Simulation summary

thermal ALD of TiN on N/Ti-terminated TiN(100) from Ti(N(CH3)2)2Cl2, then (CH3)2NNH2, doses: 10 Pa for 2 s then 100 Pa for 10 s, with 5 s purges
functional: a mean-field microkinetic model on RPBE//rev-vdW-DF2 (worse than guessing on published processes)
remark: this model missed its lab check; the model lacks some of a nitride's states, so a lack of growth may be false; growth from the precursor alone may be false; the model has no sink for the precursor's carbon, so any that stays limits growth; no growth of TiN; that may be false, as this functional puts deposition too far uphill
net N gain per ALD cycle at a substrate temperature of 400 °C: 0.00 atoms/nm²
net Ti gain per ALD cycle at a substrate temperature of 400 °C: 0.00 atoms/nm²

two-step thermal ALD of TaN (TaBr₅ pulse, then (CH₃)₃CNH₂ pulse) on N-terminated ε-TaN(101̄1), doses: 10 Pa for 2 s then 100 Pa for 10 s, with 5 s purges
functional: a mean-field microkinetic model on rev-vdW-DF2 (worse than guessing on published processes)
remark: this model missed its lab check; the model lacks some of a nitride's states, so a lack of growth may be false; no growth of TaN; that may be false, as this functional puts deposition too far uphill
net N gain per ALD cycle at a substrate temperature of 100 °C: 0.00 atoms/nm²
net Ta gain per ALD cycle at a substrate temperature of 100 °C: 0.00 atoms/nm²
net N gain per ALD cycle at a substrate temperature of 200 °C: 0.00 atoms/nm²
net Ta gain per ALD cycle at a substrate temperature of 200 °C: 0.00 atoms/nm²